Simulation summary

| crystal | system | method | remark | indium-115 quadrupolar coupling C_Q [MHz] | η_Q |
|---|---|---|---|---|---|
| a-InGaZnO4 obtained at a quenching rate of 270 K ps⁻¹ | In atom (neighbours O at 2.01, 2.13, 2.15 and 2.20 Å; H at 1.88 Å; nearest metal Ga at 3.07 Å; 1.88 Å from the defect) at an O vacancy holding one H (charge -1; as H on metal; the missing O was bonded to 2 In and 1 Zn; nearest metals In at 1.9 Å, In at 2.0 Å, In at 2.6 Å, Ga at 3.2 Å and Ga at 3.3 Å) | HSE06 on r²SCAN geometries | such values missed their lab check, which had only other elements; a learned potential made the glass; metals trap two of the electrons, and in HSE06 such forms are almost never as stable as charge +1; includes a lasting rearrangement of the glass | -232 | 0.61 |